First-principles data

According to r2SCAN+rVV10, a gain peak (mostly the scissor of CH2 bonded to two C; the higher in wavenumber of 2 such) in the infrared difference spectrum (after less before, reacting groups only, field normal to the surface, 20 cm-1 line width) of the step O-H* + Ir(EtCp)(cod) → O-Ir(cod)* + EtCpH (cod = 1,5-cyclooctadiene) on SiO2(101) (α-cristobalite, 4.9 single silanols/nm²) (1.6 nm² per periodic cell) (remark: not checked against measurements; the product may have lower forms) has an infrared intensity gained (per cell, as that of one line of the same height) of 4.4 km/mol.